1. low-density a-InGaZnO$_{4}$ (ρ = 4.75 g/cm³), Ga atom (bonded to 4 O at 1.83 to 1.86 Å), pristine, quenched model 7: r²SCAN (remark: such values missed their lab check; a learned potential made the glass) ⁷¹Ga quadrupole coupling C_Q (eQV_zz/h) 9.3 MHz, asymmetry parameter η of the electric field gradient tensor 0.18